First-principles data

Q: What does our DFT code (PBE, 216 sites) and PyCCE give for the NV⁻ center in diamond with Si at the back site under (+1.5, +1.5, 0)% strain (2.4% ¹³C, 4.7% ²⁹Si)?
A: The contact coupling a of ¹³C at C1 is 119 MHz, the nuclear memories per centre is 0.866 and the Ramsey time T2* is 0.569 µs.

Task: estimate the VASP (HSE06) and PyCCE result for NV⁻ in 3C-SiC with side Sn and back Sn at (+2, +1, 0)% strain, 2% ¹³C and 2.5% ²⁹Si.
Answer: contact coupling a of ¹³C at C1 112 MHz, nuclear memories per centre 0.401 and Ramsey time T2* 2.29 µs